Computed values

Compound; Method; Remark; Result
Hf3Si2 on AlGaSb2(001); r²SCAN with HSE06 band edges; "this method failed a lab check: a barrier's change between two contacts on one III–V crystal; this method failed a lab check: a barrier's change between two nitrides or other such compounds on Si or Ge"; "n-type SBH 0.77 eV; p-type SBH 0.07 eV"
YSi on diamond(111); r²SCAN with HSE06 band edges; this method failed its lab check; "n-type SBH 4.01 eV; p-type SBH 1.28 eV"
WSi2 on Cd2SeTe(110); r²SCAN with HSE06 band edges; "this method failed a lab check: a barrier's change between two contacts on one III–V crystal; this method failed a lab check: a barrier's change between two nitrides or other such compounds on Si or Ge"; "n-type SBH 0.00 eV; p-type SBH 1.10 eV"
amorphous Sc0.9Ca0.1O1.45 on GaN; r²SCAN with hybrid band edges; "a learned potential made the glass; this method failed a lab check: barrier for electrons"; electron tunneling barrier 1.965 eV